DFT results

GaAlTe2 (Cm), gap: HSE06, wavelength: 589, thickness: 500
functional: an independent-particle absorption spectrum (r²SCAN+rVV10, shifted to HSE06's gap)
calculated optical absorption edge minus bandgap: 0.39 eV
difference in optical absorption threshold between polarizations: 0.68 eV
α at λ = 589 nm: 0.72 per μm
maximum theoretical power conversion efficiency (PCE) of a solar absorber layer 500 nm thick: 18.5 %
589 nm refractive index: 3.20
optical birefringence at 589 nm: 0.066

RbCd(CO3)F (P-6c2, #188), gap: HSE06, wavelength: 589, thickness: 500
functional: an independent-particle absorption spectrum (r²SCAN, shifted to HSE06's gap)
calculated optical absorption edge minus bandgap: 0.79 eV
difference in optical absorption threshold between polarizations: 0.07 eV
α at λ = 589 nm: 0.00 per μm
maximum theoretical power conversion efficiency (PCE) of a solar absorber layer 500 nm thick: 0.0 %
589 nm refractive index: 1.61
optical birefringence at 589 nm: 0.116

arsenic trioxide (Fdd2, #43), gap: HSE06, wavelength: 589, thickness: 500
functional: an independent-particle absorption spectrum (r²SCAN+rVV10, shifted to HSE06's gap)
calculated optical absorption edge minus bandgap: 0.01 eV
difference in optical absorption threshold between polarizations: 0.51 eV
α at λ = 589 nm: 0.00 per μm
maximum theoretical power conversion efficiency (PCE) of a solar absorber layer 500 nm thick: 0.0 %
589 nm refractive index: 1.93
optical birefringence at 589 nm: 0.140
experimental value: As2O3 (claudetite, P21/c): size of the birefringence = 0.14 (greatest minus least index); As2O3 (isotropic, octahedral form, Fd-3m): refractive index = 1.755 (at 589 nm, made by sublimation)

europium orthosilicate (C2/m, #12), gap: HSE06, wavelength: 589, thickness: 500
functional: an independent-particle absorption spectrum (r²SCAN, shifted to HSE06's gap)
calculated optical absorption edge minus bandgap: 0.12 eV
difference in optical absorption threshold between polarizations: 0.15 eV
α at λ = 589 nm: 0.00 per μm
maximum theoretical power conversion efficiency (PCE) of a solar absorber layer 500 nm thick: 15.3 %

BaAl4Te7 (Pmn21), gap: HSE06, wavelength: 450, thickness: 500
functional: an independent-particle absorption spectrum (r²SCAN+rVV10, shifted to HSE06's gap)
calculated optical absorption edge minus bandgap: 0.43 eV
450 nm refractive index: 3.25
optical birefringence at 450 nm: 0.144

LuAlSe3 (Pnma, #62), gap: HSE06, wavelength: 589, thickness: 500
functional: an independent-particle absorption spectrum (r²SCAN+rVV10, shifted to HSE06's gap)
calculated optical absorption edge minus bandgap: 0.31 eV
589 nm refractive index: 2.48
optical birefringence at 589 nm: 0.094

Cr3TiO6 (P1), gap: HSE06, wavelength: 589, thickness: 500
functional: an independent-particle absorption spectrum (r²SCAN+U, shifted to HSE06's gap)
calculated optical absorption edge minus bandgap: 0.12 eV
difference in optical absorption threshold between polarizations: 0.12 eV
α at λ = 589 nm: 2.67 per μm
maximum theoretical power conversion efficiency (PCE) of a solar absorber layer 500 nm thick: 19.8 %
589 nm refractive index: 2.74
optical birefringence at 589 nm: 0.476

AlSn2PO6 (P-31c, #163), gap: HSE06, wavelength: 589, thickness: 500
functional: an independent-particle absorption spectrum (r²SCAN+rVV10, shifted to HSE06's gap)
calculated optical absorption edge minus bandgap: 1.73 eV
difference in optical absorption threshold between polarizations: 0.26 eV
α at λ = 589 nm: 0.00 per μm
maximum theoretical power conversion efficiency (PCE) of a solar absorber layer 500 nm thick: 0.1 %

potassium perrhenate (I4_1/a, #88), gap: HSE06, wavelength: 589, thickness: 500
functional: an independent-particle absorption spectrum (r²SCAN, shifted to HSE06's gap)
calculated optical absorption edge minus bandgap: 0.16 eV
difference in optical absorption threshold between polarizations: 0.03 eV
α at λ = 589 nm: 0.00 per μm
maximum theoretical power conversion efficiency (PCE) of a solar absorber layer 500 nm thick: 0.0 %
589 nm refractive index: 1.87
optical birefringence at 589 nm: 0.004
experimental value: refractive index = 1.643 (tetragonal, at 589 nm)

Cs3MgBr5 (I4/mcm, #140), gap: HSE06, wavelength: 589, thickness: 500
functional: an independent-particle absorption spectrum (r²SCAN+rVV10, shifted to HSE06's gap)
calculated optical absorption edge minus bandgap: 0.14 eV
difference in optical absorption threshold between polarizations: 0.04 eV
α at λ = 589 nm: 0.00 per μm
maximum theoretical power conversion efficiency (PCE) of a solar absorber layer 500 nm thick: 0.0 %
589 nm refractive index: 1.72
optical birefringence at 589 nm: 0.003

BaHg(CO3)2 (P2_1/c, #14), gap: HSE06, wavelength: 589, thickness: 500
functional: an independent-particle absorption spectrum (r²SCAN, shifted to HSE06's gap)
calculated optical absorption edge minus bandgap: 0.47 eV
difference in optical absorption threshold between polarizations: 0.40 eV
α at λ = 589 nm: 0.00 per μm
maximum theoretical power conversion efficiency (PCE) of a solar absorber layer 500 nm thick: 0.0 %
589 nm refractive index: 1.71
optical birefringence at 589 nm: 0.261

bismuth telluroiodide (P3m1, #156), gap: HSE06, wavelength: 589, thickness: 500
functional: an independent-particle absorption spectrum (r²SCAN+D4, shifted to HSE06's gap)
calculated optical absorption edge minus bandgap: 0.08 eV
difference in optical absorption threshold between polarizations: 0.04 eV
α at λ = 589 nm: 7.12 per μm
maximum theoretical power conversion efficiency (PCE) of a solar absorber layer 500 nm thick: 25.3 %